Simulation summary

- the gas-phase ligand exchange HfCl4 + Al(CH3)3 → Hf(CH3)Cl3 + Al(CH3)2Cl: collision-limit rate theory on r2SCAN-D4//ωB97X-D3(BJ) (remark: not checked against measurements; no saddle was found, and the real rate may be far lower) upper bound on log10 k_HPL at 100 °C (k in cm³/molecule/s) -10.3, upper bound on log10 k_HPL at 200 °C (k in cm³/molecule/s) -9.9, upper bound on log10 k_HPL at 300 °C (k in cm³/molecule/s) -9.7, upper bound on log10 k_HPL at 400 °C (k in cm³/molecule/s) -9.6
- RhCl(CO)₂ + HN(CH₃)₂ → Rh(N(CH₃)₂)(CO)₂ + HCl (protonolysis, gas phase): collision-limit rate theory on CCSD(T)//ωB97X-D3(BJ) (remark: the same calculation in ωB97M-V missed its lab check on rates; no saddle was found, and the real rate may be far lower; the pair may be trapped as a complex) upper bound on log10 k_HPL at 100 °C (k in cm³/molecule/s) -17.9, upper bound on log10 k_HPL at 200 °C (k in cm³/molecule/s) -16.4, upper bound on log10 k_HPL at 300 °C (k in cm³/molecule/s) -15.4, upper bound on log10 k_HPL at 400 °C (k in cm³/molecule/s) -14.7
- WOF₄ + AlCl₃ → WOClF₃ + AlCl₂F (gas-phase ligand exchange): collision-limit rate theory on CCSD(T)//ωB97X-D3(BJ) (remark: not checked against measurements; no saddle was found, and the real rate may be far lower) upper bound on log10 k_HPL at 100 °C (k in cm³/molecule/s) -9.6, upper bound on log10 k_HPL at 200 °C (k in cm³/molecule/s) -9.6, upper bound on log10 k_HPL at 300 °C (k in cm³/molecule/s) -9.6, upper bound on log10 k_HPL at 400 °C (k in cm³/molecule/s) -9.5
- the gas-phase oxidative addition MoHCp(CO)2 + SiH4 → MoH2(SiH3)Cp(CO)2: collision theory for hard spheres 5 Å across (remark: not checked against measurements; no saddle was found, and the real rate may be far lower; may be far slower at low pressure) upper bound on log10 k_HPL at 100 °C (k in cm³/molecule/s) -9.4, upper bound on log10 k_HPL at 200 °C (k in cm³/molecule/s) -9.3, upper bound on log10 k_HPL at 300 °C (k in cm³/molecule/s) -9.3, upper bound on log10 k_HPL at 400 °C (k in cm³/molecule/s) -9.3
- insertion reaction Al(CH₃)₂Cl + SiCl₂ → Al(SiCl₃)(CH₃)₂ in the gas phase: collision-limit rate theory on PW6B95-D3(BJ)//ωB97X-D3(BJ) (remark: the same calculation in ωB97M-V missed its lab check on rates; no saddle was found, and the real rate may be far lower; may be far slower at low pressure) upper bound on log10 k_HPL at 100 °C (k in cm³/molecule/s) -9.5, upper bound on log10 k_HPL at 200 °C (k in cm³/molecule/s) -9.4, upper bound on log10 k_HPL at 300 °C (k in cm³/molecule/s) -9.4, upper bound on log10 k_HPL at 400 °C (k in cm³/molecule/s) -9.6
- gas-phase conversion of GaF₃ to Ga(CH₃O)F₂ via protonolysis by CH₃OH with release of HF: collision-limit rate theory on r2SCAN-D4//ωB97X-D3(BJ) (remark: the same calculation in ωB97M-V missed its lab check on rates; no saddle was found, and the real rate may be far lower; the pair may be trapped as a complex) upper bound on log10 k_HPL at 100 °C (k in cm³/molecule/s) -11.9, upper bound on log10 k_HPL at 200 °C (k in cm³/molecule/s) -11.4, upper bound on log10 k_HPL at 300 °C (k in cm³/molecule/s) -11.0, upper bound on log10 k_HPL at 400 °C (k in cm³/molecule/s) -10.7
- gas-phase reaction NH3 + Si(O)(OSiH3)2 → Si(OH)(NH2)(OSiH3)2, second reactant: a molecular model of a silanone, which is an Si=O; surface modeled: silica: collision theory for hard spheres 5 Å across (remark: not checked against measurements; no saddle was found, and the real rate may be far lower) upper bound on log10 k_HPL at 100 °C (k in cm³/molecule/s) -9.2, upper bound on log10 k_HPL at 200 °C (k in cm³/molecule/s) -9.2, upper bound on log10 k_HPL at 300 °C (k in cm³/molecule/s) -9.2, upper bound on log10 k_HPL at 400 °C (k in cm³/molecule/s) -9.1
- gas-phase reaction Ru(cyclo[CHCHCHCHN])(EtCp) + SiF(OSiH3)3 → Ru(EtCp)F + Si(OSiH3)3(cyclo[NCHCHCHCH]), second reactant: a molecular model of a fluoride; surface modeled: silica: collision-limit rate theory on PBE0-D3(BJ)//ωB97X-D3(BJ) (remark: not checked against measurements; no saddle was found, and the real rate may be far lower) upper bound on log10 k_HPL at 100 °C (k in cm³/molecule/s) -40.3, upper bound on log10 k_HPL at 200 °C (k in cm³/molecule/s) -33.5, upper bound on log10 k_HPL at 300 °C (k in cm³/molecule/s) -29.1, upper bound on log10 k_HPL at 400 °C (k in cm³/molecule/s) -26.0
- the gas-phase reaction Al(CH3CH(CH3)O)(CH3)2 + SiF(OSiH3)3 → Al(CH3)2F + Si(OSiH3)3(OCH(CH3)2), second reactant: a molecular model of a fluoride; surface modeled: silica: collision theory for hard spheres 5 Å across (remark: not checked against measurements; no saddle was found, and the real rate may be far lower; the pair has a much lower bound form, so the molecule may stay on the site instead; a second search found a slower path, over a saddle) upper bound on log10 k_HPL at 100 °C (k in cm³/molecule/s) -9.6, upper bound on log10 k_HPL at 200 °C (k in cm³/molecule/s) -9.5, upper bound on log10 k_HPL at 300 °C (k in cm³/molecule/s) -9.5, upper bound on log10 k_HPL at 400 °C (k in cm³/molecule/s) -9.5
- MoO₂I₂ + Al(CH₃)₂Cl → MoO₂ClI + Al(CH₃)₂I (gas-phase ligand exchange): collision-limit rate theory on r2SCAN-D4//ωB97X-D3(BJ) (remark: not checked against measurements; no saddle was found, and the real rate may be far lower) upper bound on log10 k_HPL at 100 °C (k in cm³/molecule/s) -11.2, upper bound on log10 k_HPL at 200 °C (k in cm³/molecule/s) -10.7, upper bound on log10 k_HPL at 300 °C (k in cm³/molecule/s) -10.5, upper bound on log10 k_HPL at 400 °C (k in cm³/molecule/s) -10.3
- insertion reaction HfI₄ + SiCl₂ → Hf(SiCl₂I)I₃ in the gas phase: collision-limit rate theory on ωB97M-V//ωB97X-D3(BJ) (remark: this method missed its lab check on rates; no saddle was found, and the real rate may be far lower; may be far slower at low pressure; the bond is only partly broken in the product) upper bound on log10 k_HPL at 100 °C (k in cm³/molecule/s) -9.6, upper bound on log10 k_HPL at 200 °C (k in cm³/molecule/s) -9.7, upper bound on log10 k_HPL at 300 °C (k in cm³/molecule/s) -10.2, upper bound on log10 k_HPL at 400 °C (k in cm³/molecule/s) -10.7
- gas-phase conversion of RhCl(PF₃)₂ to Rh(CH₃O)(PF₃)₂ via protonolysis by CH₃OH with release of HCl: collision-limit rate theory on ωB97M-V//ωB97X-D3(BJ) (remark: this method missed its lab check on rates; no saddle was found, and the real rate may be far lower) upper bound on log10 k_HPL at 100 °C (k in cm³/molecule/s) -19.9, upper bound on log10 k_HPL at 200 °C (k in cm³/molecule/s) -17.9, upper bound on log10 k_HPL at 300 °C (k in cm³/molecule/s) -16.7, upper bound on log10 k_HPL at 400 °C (k in cm³/molecule/s) -15.7
- gas-phase conversion of MoOCl₃ to MoO(CH₃O)Cl₂ via protonolysis by CH₃OH with release of HCl: collision-limit rate theory on CCSD(T)//ωB97X-D3(BJ) (remark: the same calculation in ωB97M-V missed its lab check on rates; no saddle was found, and the real rate may be far lower) upper bound on log10 k_HPL at 100 °C (k in cm³/molecule/s) -10.3, upper bound on log10 k_HPL at 200 °C (k in cm³/molecule/s) -10.3, upper bound on log10 k_HPL at 300 °C (k in cm³/molecule/s) -10.3, upper bound on log10 k_HPL at 400 °C (k in cm³/molecule/s) -10.3
- the gas-phase abstraction SiH2(CH3)2 + Br → SiH(CH3)2 + HBr: collision-limit rate theory on r2SCAN-D4//ωB97X-D3(BJ) (remark: no saddle was found, and the real rate may be far lower) upper bound on log10 k_HPL at 100 °C (k in cm³/molecule/s) -9.5, upper bound on log10 k_HPL at 200 °C (k in cm³/molecule/s) -9.4, upper bound on log10 k_HPL at 300 °C (k in cm³/molecule/s) -9.4, upper bound on log10 k_HPL at 400 °C (k in cm³/molecule/s) -9.3
- InF₃ + AlI₃ → InF₂I + AlFI₂ (gas-phase ligand exchange): collision theory for hard spheres 5 Å across (remark: not checked against measurements; no saddle was found, and the real rate may be far lower; the pair may be trapped as a complex) upper bound on log10 k_HPL at 100 °C (k in cm³/molecule/s) -9.7, upper bound on log10 k_HPL at 200 °C (k in cm³/molecule/s) -9.6, upper bound on log10 k_HPL at 300 °C (k in cm³/molecule/s) -9.6, upper bound on log10 k_HPL at 400 °C (k in cm³/molecule/s) -9.6
- gas-phase ligand exchange Nb((CH3)3CN)(N(CH3)2)3 + Al(CH3)3 → Nb((CH3)3CN)(N(CH3)2)2(CH3) + Al(N(CH3)2)(CH3)2: collision-limit rate theory on PBE0-D3(BJ)//ωB97X-D3(BJ) (remark: not checked against measurements; no saddle was found, and the real rate may be far lower; the pair may be trapped as a complex) upper bound on log10 k_HPL at 100 °C (k in cm³/molecule/s) -9.7, upper bound on log10 k_HPL at 200 °C (k in cm³/molecule/s) -9.6, upper bound on log10 k_HPL at 300 °C (k in cm³/molecule/s) -9.5, upper bound on log10 k_HPL at 400 °C (k in cm³/molecule/s) -9.5
- gas-phase conversion of CoCl₂ to CoClI via protonolysis by HI with release of HCl: collision-limit rate theory on ωB97M-V//ωB97X-D3(BJ) (remark: this method missed its lab check on rates; no saddle was found, and the real rate may be far lower) upper bound on log10 k_HPL at 100 °C (k in cm³/molecule/s) -9.6, upper bound on log10 k_HPL at 200 °C (k in cm³/molecule/s) -9.5, upper bound on log10 k_HPL at 300 °C (k in cm³/molecule/s) -9.5, upper bound on log10 k_HPL at 400 °C (k in cm³/molecule/s) -9.5
- gas-phase protolysis Ni(tmeda)Cl2 + CH3OH → Ni(tmeda)(CH3O)Cl + HCl, tmeda: tetramethylethylenediamine: collision-limit rate theory on PW6B95-D3(BJ)//ωB97X-D3(BJ) (remark: the same calculation in ωB97M-V missed its lab check on rates; no saddle was found, and the real rate may be far lower) upper bound on log10 k_HPL at 100 °C (k in cm³/molecule/s) -24.5, upper bound on log10 k_HPL at 200 °C (k in cm³/molecule/s) -21.5, upper bound on log10 k_HPL at 300 °C (k in cm³/molecule/s) -19.5, upper bound on log10 k_HPL at 400 °C (k in cm³/molecule/s) -18.0
- ZrF₄ + Al(C₂H₅)₃ → Zr(C₂H₅)F₃ + Al(C₂H₅)₂F (gas-phase ligand exchange): collision-limit rate theory on PBE0-D3(BJ)//ωB97X-D3(BJ) (remark: not checked against measurements; no saddle was found, and the real rate may be far lower; the pair may be trapped as a complex) upper bound on log10 k_HPL at 100 °C (k in cm³/molecule/s) -10.1, upper bound on log10 k_HPL at 200 °C (k in cm³/molecule/s) -9.8, upper bound on log10 k_HPL at 300 °C (k in cm³/molecule/s) -9.6, upper bound on log10 k_HPL at 400 °C (k in cm³/molecule/s) -9.6
- MoO₂I₂ + AlCl₃ → MoO₂ClI + AlCl₂I (gas-phase ligand exchange): collision-limit rate theory on CCSD(T)//ωB97X-D3(BJ) (remark: not checked against measurements; no saddle was found, and the real rate may be far lower) upper bound on log10 k_HPL at 100 °C (k in cm³/molecule/s) -11.4, upper bound on log10 k_HPL at 200 °C (k in cm³/molecule/s) -10.8, upper bound on log10 k_HPL at 300 °C (k in cm³/molecule/s) -10.5, upper bound on log10 k_HPL at 400 °C (k in cm³/molecule/s) -10.2
- TiI₄ + AlCl₃ → TiClI₃ + AlCl₂I (gas-phase ligand exchange): collision-limit rate theory on PBE0-D3(BJ)//ωB97X-D3(BJ) (remark: not checked against measurements; no saddle was found, and the real rate may be far lower) upper bound on log10 k_HPL at 100 °C (k in cm³/molecule/s) -9.7, upper bound on log10 k_HPL at 200 °C (k in cm³/molecule/s) -9.6, upper bound on log10 k_HPL at 300 °C (k in cm³/molecule/s) -9.6, upper bound on log10 k_HPL at 400 °C (k in cm³/molecule/s) -9.6
- abstraction reaction BCl₃ + H → BCl₂ + HCl in the gas phase: collision-limit rate theory on ωB97M-V//ωB97X-D3(BJ) (remark: no saddle was found, and the real rate may be far lower) upper bound on log10 k_HPL at 100 °C (k in cm³/molecule/s) -16.9, upper bound on log10 k_HPL at 200 °C (k in cm³/molecule/s) -14.7, upper bound on log10 k_HPL at 300 °C (k in cm³/molecule/s) -13.3, upper bound on log10 k_HPL at 400 °C (k in cm³/molecule/s) -12.3
- the gas-phase ligand exchange ZrF4 + BH3 → ZrHF3 + BH2F: collision-limit rate theory on CCSD(T)//ωB97X-D3(BJ) (remark: not checked against measurements; no saddle was found, and the real rate may be far lower) upper bound on log10 k_HPL at 100 °C (k in cm³/molecule/s) -18.4, upper bound on log10 k_HPL at 200 °C (k in cm³/molecule/s) -16.2, upper bound on log10 k_HPL at 300 °C (k in cm³/molecule/s) -14.7, upper bound on log10 k_HPL at 400 °C (k in cm³/molecule/s) -13.7
- ScBr₃ + AlI₃ → ScBr₂I + AlBrI₂ (gas-phase ligand exchange): collision-limit rate theory on CCSD(T)//ωB97X-D3(BJ) (remark: not checked against measurements; no saddle was found, and the real rate may be far lower; the pair may be trapped as a complex) upper bound on log10 k_HPL at 100 °C (k in cm³/molecule/s) -9.9, upper bound on log10 k_HPL at 200 °C (k in cm³/molecule/s) -9.8, upper bound on log10 k_HPL at 300 °C (k in cm³/molecule/s) -9.8, upper bound on log10 k_HPL at 400 °C (k in cm³/molecule/s) -9.7
- NbF₅ + Al(C₂H₅)₃ → Nb(C₂H₅)F₄ + Al(C₂H₅)₂F (gas-phase ligand exchange): collision theory for hard spheres 5 Å across (remark: not checked against measurements; no saddle was found, and the real rate may be far lower; one step's saddle wasn't found in DFT) upper bound on log10 k_HPL at 100 °C (k in cm³/molecule/s) -9.6, upper bound on log10 k_HPL at 200 °C (k in cm³/molecule/s) -9.5, upper bound on log10 k_HPL at 300 °C (k in cm³/molecule/s) -9.5, upper bound on log10 k_HPL at 400 °C (k in cm³/molecule/s) -9.5
- gas-phase conversion of CoCl₂ to Co(NH₂NH)Cl via protonolysis by N₂H₄ with release of HCl: collision-limit rate theory on ωB97M-V//ωB97X-D3(BJ) (remark: this method missed its lab check on rates; no saddle was found, and the real rate may be far lower; the pair may be trapped as a complex) upper bound on log10 k_HPL at 100 °C (k in cm³/molecule/s) -18.3, upper bound on log10 k_HPL at 200 °C (k in cm³/molecule/s) -16.3, upper bound on log10 k_HPL at 300 °C (k in cm³/molecule/s) -14.9, upper bound on log10 k_HPL at 400 °C (k in cm³/molecule/s) -13.9
- gas-phase reaction Hf(CH3O)3Cp + Si(O)(OSiH3)2 → Hf(OSi(OCH3)(OSiH3)2)(CH3O)2Cp, second reactant: a molecular model of a silanone, which is an Si=O; surface modeled: silica: collision theory for hard spheres 5 Å across (remark: not checked against measurements; no saddle was found, and the real rate may be far lower) upper bound on log10 k_HPL at 100 °C (k in cm³/molecule/s) -9.7, upper bound on log10 k_HPL at 200 °C (k in cm³/molecule/s) -9.6, upper bound on log10 k_HPL at 300 °C (k in cm³/molecule/s) -9.6, upper bound on log10 k_HPL at 400 °C (k in cm³/molecule/s) -9.5
- ZrF₄ + AlH₃ → ZrHF₃ + AlH₂F (gas-phase ligand exchange): collision-limit rate theory on PBE0-D3(BJ)//ωB97X-D3(BJ) (remark: not checked against measurements; no saddle was found, and the real rate may be far lower; the pair may be trapped as a complex) upper bound on log10 k_HPL at 100 °C (k in cm³/molecule/s) -13.1, upper bound on log10 k_HPL at 200 °C (k in cm³/molecule/s) -12.0, upper bound on log10 k_HPL at 300 °C (k in cm³/molecule/s) -11.3, upper bound on log10 k_HPL at 400 °C (k in cm³/molecule/s) -10.8
- the gas-phase abstraction SiH3CH3 + Br → SiH2CH3 + HBr: collision-limit rate theory on PW6B95-D3(BJ)//ωB97X-D3(BJ) (remark: no saddle was found, and the real rate may be far lower) upper bound on log10 k_HPL at 100 °C (k in cm³/molecule/s) -10.6, upper bound on log10 k_HPL at 200 °C (k in cm³/molecule/s) -10.0, upper bound on log10 k_HPL at 300 °C (k in cm³/molecule/s) -9.6, upper bound on log10 k_HPL at 400 °C (k in cm³/molecule/s) -9.5
- SnCl₄ + AlH₃ → SnHCl₃ + AlH₂Cl (gas-phase ligand exchange): collision theory for hard spheres 5 Å across (remark: not checked against measurements; no saddle was found, and the real rate may be far lower) upper bound on log10 k_HPL at 100 °C (k in cm³/molecule/s) -9.4, upper bound on log10 k_HPL at 200 °C (k in cm³/molecule/s) -9.3, upper bound on log10 k_HPL at 300 °C (k in cm³/molecule/s) -9.3, upper bound on log10 k_HPL at 400 °C (k in cm³/molecule/s) -9.2
- the gas-phase ligand exchange Ni(CH2CHCH2)Cp + AlI3 → NiCpI + Al(CH2CHCH2)I2: collision-limit rate theory on r2SCAN-D4//ωB97X-D3(BJ) (remark: not checked against measurements; no saddle was found, and the real rate may be far lower; needs a change of spin, so may be far slower) log₁₀ k∞ at 100 °C (upper limit, triplet PES, k∞ in cm³ molec⁻¹ s⁻¹) -17.2, log₁₀ k∞ at 200 °C (upper limit, triplet PES, k∞ in cm³ molec⁻¹ s⁻¹) -15.2, log₁₀ k∞ at 300 °C (upper limit, triplet PES, k∞ in cm³ molec⁻¹ s⁻¹) -14.0, log₁₀ k∞ at 400 °C (upper limit, triplet PES, k∞ in cm³ molec⁻¹ s⁻¹) -13.1
- Ti(CH₃)Cl₃ + BH₃ → TiH(CH₃)Cl₂ + BH₂Cl (gas-phase ligand exchange): collision-limit rate theory on r2SCAN-D4//ωB97X-D3(BJ) (remark: not checked against measurements; no saddle was found, and the real rate may be far lower; the pair may be trapped as a complex) upper bound on log10 k_HPL at 100 °C (k in cm³/molecule/s) -21.7, upper bound on log10 k_HPL at 200 °C (k in cm³/molecule/s) -18.7, upper bound on log10 k_HPL at 300 °C (k in cm³/molecule/s) -16.8, upper bound on log10 k_HPL at 400 °C (k in cm³/molecule/s) -15.4